Calculated properties

Sr2Cu3O5 (space group Cmmm)
functional: DFT (PBEsol)
average volume per atom: 12.9 Å^3/atom